DFT results

- zirconium disilicide (Cmcm, #63), substitutional tungsten on the silicon site, energetically preferred site among the inequivalent ones: r2SCAN meta-GGA partial charge on tungsten from Bader analysis -0.24 e, atomic magnetic moment of tungsten 0 μB, relaxation volume ΔV_rel 6.1 Å3, shortest tungsten-silicon distance 2.63 Å, shortest tungsten-zirconium distance 2.75 Å
- bare W(110), surface W atom (bonded to 10 W, and to C and O of the adsorbate; 0.1 Å above the adsorbate-free surface's top heavy atom) beside the adsorbed product of the step Cu(acac)2 → Cu(acac)* + acac*, coverage 0.88 per nm²: r²SCAN on r²SCAN+rVV10 geometries (remark: the product may have lower forms) ground-state QTAIM charge of W 0.33 e, net Bader charge of the core-ionized tungsten atom, core-hole charge included -0.24 e
- 2H-WSe2 (P63/mmc), Ta on W's site next to interstitial H, 2H polytype, at the measured lattice, charge 0, atom: W with 1 H at 1.89 Å and 6 Se at 2.52 to 2.56 Å, 1.9 Å from the defect: r2SCAN meta-GGA W Bader charge q (ground state) 1.17 e, defect-induced change in the Bader charge on tungsten 0.09 e
- Mo(110) slab with a p(2×1) array of O adatoms in threefold-coordinated hollows (½ monolayer), W atom (in Cl4W; bonded to 4 Cl, and to 2 O of the surface) of reacted WCl5 (split into Cl4W (on Mo and O) and Cl (on Mo)), adsorbed at an areal density of 0.89/nm²: r²SCAN on r²SCAN+rVV10 geometries (remark: other products may be lower) ground-state QTAIM charge of W 2.06 e, ground-state spin moment localized on W 0.87 μB
- 2H-WS2 (P63/mmc), Nb on W's site next to interstitial H, 2H polytype, at the measured lattice, charge 0, atom: W with 1 H at 1.84 Å and 6 S at 2.39 to 2.44 Å, 1.8 Å from the defect: r2SCAN meta-GGA W Bader charge q (ground state) 1.44 e, defect-induced change in the Bader charge on tungsten 0.08 e
- W(001)/orthorhombic Hf₀.₅Zr₀.₅O₂/W(001) stack, W atom (bonded to 8 W at 2.51 to 3.32 Å and 2 Hf at 3.04 to 3.53 Å; 2.0 Å from the defect's centre; in the electrode's outer plane that the polarization points towards) at an O vacancy (2.0 Å into the orthorhombic Hf0.5Zr0.5O2 from the electrode's outer plane that the polarization points towards) in a stack: r2SCAN meta-GGA (remark: one small model of the interface) ground-state QTAIM charge of W -0.38 e
- single W impurity atom in a borosilicate glass of composition four B to 15 Si, charge +2 e, most stable site in each amorphous cell, cell-averaged: r2SCAN meta-GGA (remark: the glass is a bond-switching model) atoms-in-molecules (AIM) charge on W 1.48 e, total magnetic moment 4 μB
- an extra W atom in organosilicate glass (SiCOH) with one methyl group to each Si, charge +1, mean over cells: r2SCAN meta-GGA (remark: the glass is a bond-switching model; a saddle is unconfirmed) Bader charge of tungsten (W) at the saddle point of the diffusion hop 1.85 e, N↑ − N↓ at the saddle point of migration 1 μB, nearest-neighbor distance of W at the transition state of migration 1.67 Å, strain energy of the amorphous host at the migration saddle point 14.05 eV
- bare Co(0001), W atom (bonded to 5 Cl, and to 4 Co of the surface) of intact adsorbed WCl5, coverage 1.19 per nm²: r²SCAN on r²SCAN+rVV10 geometries ground-state QTAIM charge of W 1.57 e, ground-state spin moment localized on W -1.44 μB
- hydroxylated (111) surface of MgO with a bridging OH coverage of 13.1 nm⁻², W atom (bonded to 6 F, and to O of the surface) of intact adsorbed WF6, adsorbed at an areal density of 1.09/nm²: r²SCAN on r²SCAN+rVV10 geometries (remark: at best metastable, as a reacted form is lower; a bond of the surface opens) ground-state QTAIM charge of W 3.34 e
- bare (101̄0) facet of hexagonal wurtzite ZnO, W atom (in F4W; bonded to 4 F, and to 2 O of the surface) of the adsorbed product of the step WF5* → WF4* + F* (earlier: WF6 dissociates at its bond to F), adsorbed at an areal density of 0.75/nm²: r²SCAN on r²SCAN+rVV10 geometries (remark: the product may have lower forms; less sure, as electrons probably drifted into a level that the hole pulls down) net Bader charge of the core-ionized tungsten atom, core-hole charge included 3.01 e, screening electrons gained by the adsorbate with the core hole (Bader count, which overstates charge transfer) 0.85
- an extra W atom in hydrogenated amorphous silicon carbonitride (SiCN:H) with 21% H, charge 0, mean over cells: r2SCAN meta-GGA (remark: the glass is a bond-switching model; the guest binds to a flaw of the glass in some cells) atoms-in-molecules charge of W in the pre-migration state 0.76 e, total spin moment at the initial state (IS) of the hop 1 μB, distance between W and the closest neighboring atom in the initial configuration for migration 1.82 Å, strain energy of the amorphous host at the initial state of the hop 5.22 eV
- interstitial W in a-SiN:H with 20 at.% H, charge +4 e, most stable site in each amorphous cell, cell-averaged: r2SCAN meta-GGA (remark: the glass is a bond-switching model; the guest binds to a flaw of the glass in some cells) atoms-in-molecules (AIM) charge on W 1.99 e, total magnetic moment 1.5 μB